DFT results

With HSE06, we obtain for Zn substituting for Sc in rock-salt ScS (Fm-3m) (1 in 16) a density of states within about 0.4 eV of the Fermi energy of 0.398 states/eV per atom.
Calculations on AuCu4Zn4 (I4/mmm) with WC yield a density of states within about 0.4 eV of the Fermi energy of 0.281 states/eV per atom.
Calculations on FeTi2Si2 (C2/m) with PBEsol (remark: doubtful: the average over energy may be far from the value at the Fermi level itself, and can even change the other way) yield a density of states within about 0.4 eV of the Fermi energy of 0.669 states/eV per atom.
Calculations on CoCuIn2 (P6/mmm) with r²SCAN yield a density of states within about 0.4 eV of the Fermi energy of 0.360 states/eV per atom, a spin polarization near the Fermi level of -25.23 % and a largest atomic spin magnetic moment of 1.647 μB.
Calculations on Hf(Zr) (3-fold site) in Zr3AlC2 MAX phase (1 in 24) with HISS yield a density of states within about 0.4 eV of the Fermi energy of 0.205 states/eV per atom.
Calculations on Cm3CdO4 (Pm-3m) with HSEsol (remark: not the ground state; doubtful) yield a density of states within about 0.4 eV of the Fermi energy of 0.289 states/eV per atom and a spin polarization near the Fermi level of -10.58 %.
Calculations on Ta6GeSe11 (P31m) (middle pair) with r²SCAN+D3(BJ) yield a density of states within about 0.4 eV of the Fermi energy of 0.656 states/eV per atom and a pair association energy (negative favors association) of 0.085 eV.
With HSE06, we obtain for a neutral Mg vacancy in D019 Mg3Y (P63/mmc) (24-atom cell) a density of states within about 0.4 eV of the Fermi energy of 0.650 states/eV per atom.
Calculations on V(Au)^{0} in BaPd2Au4 (I4/mmm) (28-atom cell) with optB88-vdW yield a density of states within about 0.4 eV of the Fermi energy of 0.395 states/eV per atom.
With LDA, we obtain for Ag(S)^{0} in AgS2 (Pa-3) (24-atom cell) a density of states within about 0.4 eV of the Fermi energy of 0.432 states/eV per atom.
With r²SCAN, we obtain for Al(Ni) in Ni3ZnSi2 (P6/mmm) (1 in 18) a density of states within about 0.4 eV of the Fermi energy of 0.344 states/eV per atom.
With r²SCAN, we obtain for Sc(Co)^{0} in ScRh2CoB (P4/mmm) (30-atom cell) a density of states within about 0.4 eV of the Fermi energy of 0.350 states/eV per atom, a spin polarization near the Fermi level of -31.61 %, a net μ_spin per cell of 3.722 μB and a largest atomic spin magnetic moment of 1.124 μB.
Calculations on Cd substituting for In (8-fold site) in La3YIn4 (P4/mmm) (1 in 16) with r²SCAN+SOC yield a density of states within about 0.4 eV of the Fermi energy of 0.633 states/eV per atom.
With LDA, we obtain for PdPtNi3GeSi3 (Pm) a density of states within about 0.4 eV of the Fermi energy of 0.362 states/eV per atom.
With HISS, we obtain for Ga(Zn) in Pd9CuZn2 (P4/mmm) (1 in 8) a density of states within about 0.4 eV of the Fermi energy of 0.580 states/eV per atom.
With HSE06, we obtain for V(Ge)^{0} (next to 3 Co and 6 Mn) in MnCoGe (P31m) (27-atom cell) a density of states within about 0.4 eV of the Fermi energy of 0.165 states/eV per atom, a spin polarization near the Fermi level of 41.04 %, a net μ_spin per cell of 44 μB and a largest atomic spin magnetic moment of 3.908 μB.
With PBEsol, we obtain for MgLaSi2 (I4_1/amd) a density of states within about 0.4 eV of the Fermi energy of 0.282 states/eV per atom.
Calculations on V(Y)^{0} (14-fold site) in Y6NiIn2 (P-62m) (27-atom cell) with LDA yield a density of states within about 0.4 eV of the Fermi energy of 1.264 states/eV per atom.
Calculations on Ta4AuSiC2 (P-6m2) with HSE06 yield a density of states within about 0.4 eV of the Fermi energy of 0.321 states/eV per atom.
With r²SCAN+rVV10, we obtain for Sn(Ga) in Zr5Co2Ga (I4/mcm) (1 in 4) a density of states within about 0.4 eV of the Fermi energy of 1.014 states/eV per atom.
With SCAN+rVV10, we obtain for Mn(V) in VW2Si6 (I4/mmm) (1 in 4) a density of states within about 0.4 eV of the Fermi energy of 0.213 states/eV per atom.
Calculations on TiNbRu2 (P4/mmm) with TM yield a density of states within about 0.4 eV of the Fermi energy of 0.782 states/eV per atom.
Calculations on YGaAl2 (P4/mmm) with LDA yield a density of states within about 0.4 eV of the Fermi energy of 0.346 states/eV per atom.
With TM, we obtain for Ca2Au3InGa4 (P-4m2) a density of states within about 0.4 eV of the Fermi energy of 0.403 states/eV per atom.